Formula & System & Functional & Remark & Switching barrier E_b [meV per formula unit] & Total energy change on polarization reversal with the dopant configuration frozen [meV per formula unit] & Switched charge density along c divided by two (P_s) [μC/cm2] \\
\hline
polar orthorhombic (Pca21) ZrO2 with Y on 6.25% of the cation sites and Mo on 3.12% of the cation sites & stress-free, one quasi-random Zr29Y2MoO64 cell, uniform polarization reversal with the polar and spacer layers swapping roles & DFT-LDA & not checked against measurements & 29.2 & 0.9 & 55.8 \\
polar orthorhombic (Pca21) ZrO2 with Sr on 3.12% of the cation sites and Ta on 6.25% of the cation sites & stress-free, one quasi-random Zr29Ta2SrO64 cell, uniform polarization reversal with the polar and spacer layers swapping roles & DFT-LDA & not checked against measurements & 36.5 & 0.4 & 56.4 \\